Computed values

compound  space group  case  functional  remark  result
monoclinic ordered YBiSe₁.₅Te₁.₅  Cm, no. 8  nanosheet, 1 layer  PBE+D3(BJ)  -  heat of formation -0.92 eV atom⁻¹
GaAlNAs  P3m1  neutral Ga vacancy, 36-atom cell  DFT-PBEsol  -  maximum change in position of a host atom 0.435 Å
beta-CsCl  -  Te replacing Cl (Te_{Cl}), 1 in 16  DFT-r2SCAN  -  substitution energy 3.76 eV
fcc Li  -  (110) slab, 9.2 Å film  DFT (LDA)  -  surface energy σ 0.59 J m-2
PbCl2-type ThS₂  Pnma, no. 62  (001) slab, 4.3 Å film  DFT-PBEsol  -  surface energy σ 0.34 J m-2
chalcopyrite AgGaS2  I-42d  (110) surface, 4.1 Å film  PW91  doubtful: it includes the strain energy of another functional's geometry  surface energy σ 0.29 J m-2
Nb2CO  P-62m  -  DFT-r2SCAN  -  mean density of states in a window of roughly ±0.4 eV centred on E_F 0.181 states/eV per atom
orthorhombic ordered Mg₀.₅Zn₀.₅O  Ama2, no. 40  (100) slab, 4.9 Å film  rigid-ion Morse (force field)  -  surface energy σ 1.34 J m-2
trigonal C6 Ta5 Zr1  P-3m1, no. 164  neutral C interstitial (Cᵢ), 36-atom cell  DFT-PBE  -  mean density of states in a window of roughly ±0.4 eV centred on E_F 0.303 states/eV per atom
trigonal Cl2 I1 Na3  P-3m1, no. 164  (10-10) slab, 11.0 Å film  vdW-DF2  -  electron affinity 2.89 eV
rhombohedral Te3 V2  R-3, no. 148  -  LAK  -  mean density of states in a window of roughly ±0.4 eV centred on E_F 0.650 states/eV per atom; spin polarization near the Fermi level 89.14 %; max. atomic spin moment m_s 2.205 μB
trigonal Al2 C1 N1 Ti4  P-3m1, no. 164  (11-20) slab, 7.6 Å film  DFT-r2SCAN  -  workfunction 3.23 eV
3R-MoS2  R3m  sheet, 3 layers  DFT (LDA)  -  hole conductivity effective mass (directional harmonic mean) 0.716 m0
SnPt3S4Se4  P2/m  neutral S-on-Pt antisite (site 3 of 3), 24-atom cell, from the pure elements  SevenNet-l3i5 (machine-learned potential)  doubtful: it includes the strain energy of another functional's geometry  formation energy 2.79 eV
monoclinic Nb1 O1 S7 Ta1 W2  Cm, no. 8  -  DFT-PBEsol  -  mean density of states in a window of roughly ±0.4 eV centred on E_F 0.375 states/eV per atom
orthorhombic Li2 Mg1  Cmcm, no. 63  -  DFT-PBE  -  lattice parameter a 4.884 Å; unit-cell edge length b 10.22 Å; c-axis lattice parameter 4.918 Å; density ρ 1.034 g/cm3; average nearest-neighbor distance 2.939 Å; shortest nearest-neighbor distance 2.932 Å